Computed values

| Formula | Space group | Functional | Elastic stiffness coefficient c44 [GPa] | Voigt-Reuss-Hill Poisson ratio ν_VRH | Longitudinal wave speed cL in a polycrystal [km/s] | Aggregate shear-wave velocity VS [km/s] | Debye characteristic temperature from elastic data [K] |
|---|---|---|---|---|---|---|---|
| Li2BrI | P4/mmm | PET-OMat-S (machine-learned potential) | 16.21 | 0.232 | 3.254 | 1.921 | 218.9 |